Calculated properties

crystal	symmetry	case	functional	remark	result
single molybdenum adatom on gold (111) subjected to 1.5% in-plane biaxial compression	-	-	DFT-PBEsol	not checked against measurements; the adatom is metastable, as it's lower once it enters or rearranges the surface	hopping diffusion barrier E_hop along the lowest-barrier direction 0.065 eV
amorphous In-Ga oxide (In:Ga = 3:1)	-	In atom (bonded to 4 O; 3.35 Å from the defect) at interstitial H (charge -1; as a hydroxyl; nearest metals In at 2.4 Å, Ga at 2.6 Å, In at 2.6 Å, In at 2.7 Å and In at 2.8 Å)	DFT (r2SCAN)	not checked against measurements; a learned potential made the glass; it may ionize in a larger cell; metals trap two of the electrons, and in HSE06 such forms are almost never as stable as charge +1; without the cell's charged background, about 0.2 eV higher per unit of positive charge; with the core hole its sign may differ	initial-state In 1s core-level shift (CLS) from the mean In binding energy in the defect-free film 0.24 eV; initial-state indium 1s core-electron binding energy minus that of the same atom without the defect 0.03 eV
the reaction PtF6* → PtF5* + F* on Si-terminated PtSi(011) (axes b < a < c) precovered with 3.8 CH3 per nm²	-	1.58 nm² cell	r2SCAN+rVV10//rev-vdW-DF2	the same calculation in rev-vdW-DF2 missed its lab check on clean surfaces' barriers; any barrier to entering the layer is left out; no saddle, as the path falls straight to the products; further bonds break past the saddle; the top lies below the separated reactants or products	E_a,app along the proposed path (gas-phase reactant as reference) -7.80 eV
Pt(111)/wz-Al₀.₆₇Sc₀.₃₃N(0001)/Pt(111) heterostructure under short-circuit conditions	-	8 cation planes thick, ordered alloy with zigzag chains of the rarer cation, fcc Pt strained to fit the film, abrupt single-domain model, polarized from bottom to top, with one N moved from the film's outermost layer into the electrode at the bottom interface, one per 55 Å², neutral cell, planes counted from the interface that the polarization points away from	r2SCAN+rVV10	not checked against measurements; an electrode reconstructed	mean cation Bader charge q_Bader in cation plane 1 2.20 e; mean cation Bader charge q_Bader in cation plane 2 2.23 e; mean cation Bader charge q_Bader in cation plane 3 2.23 e; mean cation Bader charge q_Bader in cation plane 4 2.23 e; mean cation Bader charge q_Bader in cation plane 5 2.23 e; mean cation Bader charge q_Bader in cation plane 6 2.23 e
clean Nb(110)	-	ordered monolayer of the carboxylic acid C19H38O2 (R-COOH → RCOO* + ½ H2, R = octadecyl), 4.34 × 10¹⁴ molecules/cm², 1 per cell	optB88-vdW on rev-vdW-DF2 geometries	this kind of calculation missed its lab check; such changes were mostly too negative; noisy by about 0.05 eV; a carboxylate has bent over, and binds through its carbon too	work function shift relative to the uncoated surface -1.16 eV
Si-Ge bond oxidation in an aqueous medium with H₂O₂ as the oxidizing agent (SiGe represented by a SiH₂(GeH₃)-GeH₃ cluster)	-	oxidation in a single elementary step, 1 molar etchant, 4 more waters included explicitly	r2SCAN-D4/SMD//B3LYP-D4	this method missed its lab check; ωB97M-V's barriers for Ge and SiGe are far above those from measured etch rates	overall free-energy barrier ΔG‡ (25 °C, largest climb from the reactants or any earlier minimum) 82.4 kJ/mol; decadic logarithm of the Eyring–Polanyi rate per bond in s⁻¹ at 25 °C with etchant at 1 mol dm⁻³ -1.6
monoclinic hafnia	P2₁/c	lanthanum–lanthanum defect pair (La_Hf–La_Hf), charge -1, spin 1/2, about C1 symmetry, nucleus: La with 7 O at 2.20 to 2.54 Å, part of the defect, 2.54 Å from the atom with the most spin	PBEsol on HSE06 geometries	this charge is never the stable one	integrated spin magnetization in the atom's Voronoi volume 0.005 electrons
bare (110) face of In₀.₅Ga₀.₅As	-	surface As atom (bonded to H, 2 Ga and In; 0.6 Å below the adsorbate-free surface's top heavy atom) beside reacted HCl (split into Cl (on In) and H (on As)), surface coverage 0.69 nm⁻²	PBEsol ΔSCF on r2SCAN+rVV10 geometries	its lab check passed, but had no case like this; the alloy is an ordered stand-in; other products may be lower	arsenic 3d5/2 core-electron binding energy shift (ΔCEBE) from the same level in the substrate 0.64 eV
Ta substituting for Si at the Σ5 (310)[001] symmetric tilt grain boundary in fluorite CoSi2	-	1.12 solute atoms per nm²	DFT (r2SCAN)	a lower structure may exist	shortest tantalum-cobalt distance 2.53 angstrom; shortest tantalum-silicon distance 2.54 angstrom; Bader charge q_B of the Ta impurity 1.24 e; increase in normal expansion over the pure, solute-free grain boundary -0.02 angstrom
bare GaAs(110)	-	S atom (bonded to 2 H, and to Ga of the surface) of intact adsorbed H2S, coverage 0.74 per nm²	r2SCAN ΔSCF on r2SCAN+rVV10 geometries	not checked against measurements	sulfur 2p3/2 core-electron binding energy shift (ΔCEBE) from S bonded to 2 H in gaseous H₂S -1.68 eV; S 2p3/2 CLS in the initial-state approximation, relative to S bonded to 2 H in an isolated H₂S molecule 1.48 eV; core-hole screening part of the S 2p3/2 CLS relative to S coordinated to 2 H in an isolated H₂S molecule -3.16 eV
V_O near the interface of amorphous Al₂O₃ deposited on monolayer WSe₂	-	site in the amorphous Al₂O₃ film, 5.8 Å off interface 1, CN = 4 (Al)	HSE06+D3(BJ)	one site in one model	net magnetic moment (spin only) in charge state +2 0.00 μB; shortest Al-Al distance across the vacancy in charge state +2 3.28 angstrom
Si-H bond of Si(SiH₃)(OH)₂-H, a cluster model of Si, cleaved in water by F⁻ with NH₄⁺	-	1 M pre-complexed etchant, +3 explicit H2O, associative route	DLPNO-CCSD(T)/CBS//B3LYP-D4 plus ωB97M-V/SMD solvation	this method missed its lab check; the change with temperature is unreliable	log10 k (Eyring, per bond, k in s⁻¹, 80 °C, 1 M preassociated etchant) 1.0